Simulation summary

With GW (G0W0@PBE), we obtain for ordered Sc0.5Ga0.5N in P3m1 a theoretical VBM–CBM gap of 3.1 eV.
With PBE, we obtain for Cd2Hg2Zn2Se3S3 in Pm (1 + 1 superlattice) (remark: doubtful: the gap is so narrow that the bands may be crossed or inverted) a theoretical VBM–CBM gap of 0.1 eV.
Calculations on Cu6PdRhN2 in P4/mmm (2 + 2 superlattice) with PBE yield a theoretical VBM–CBM gap of 0.0 eV.
With rev-vdW-DF2, we obtain for a two-dimensional (2D) nanosheet of InSe a theoretical VBM–CBM gap of 1.5 eV.
With PBE, we obtain for CdI2-type SnSe2 a theoretical VBM–CBM gap of 0.3 eV. As measured, it has a band gap of 1.02 eV.
Calculations on a two-dimensional (2D) nanosheet of WS2 (two layers, parallel, S over a hollow) with LDA yield a theoretical VBM–CBM gap of 1.4 eV.
With HSE06@PBE, we obtain for a two-dimensional (2D) nanosheet of WSe2 (two layers, turned 180°, Se over a hollow) (remark: doubtful: the step to a band edge, which was taken from another method's bands, may not hold here) a theoretical VBM–CBM gap of 1.9 eV.
With HSE06@PBE, we obtain for NaNbO3 in Amm2 a theoretical VBM–CBM gap of 4.0 eV. Experiment gives NaNbO3 (Pbcm) a band gap of 3.48 eV.
Calculations on antifluorite Na2O with HSE06 yield a theoretical VBM–CBM gap of 3.3 eV.
With HSE06@PBE, we obtain for LaYO3 in P3m1 (1 + 1 superlattice) a theoretical VBM–CBM gap of 5.9 eV.
Calculations on a two-dimensional (2D) nanosheet of SnS2 (two layers, turned 180°, S over Sn) with HSEsol yield a theoretical VBM–CBM gap of 2.2 eV.
With HSE06@PBE, we obtain for double perovskite Ba2ZnMoO6 a theoretical VBM–CBM gap of 4.1 eV.
Calculations on CsRbAu2Te2 in Pmm2 (1 + 1 superlattice) with r2SCAN yield a theoretical VBM–CBM gap of 1.3 eV.
With HSE06@PBE, we obtain for a sheet of SiSSe a theoretical VBM–CBM gap of 1.4 eV.
Calculations on Sn2GeSi in P-4m2 with PBE yield a theoretical VBM–CBM gap of 0.0 eV.
With r2SCAN, we obtain for a two-dimensional (2D) nanosheet of MoS2 a theoretical VBM–CBM gap of 1.9 eV.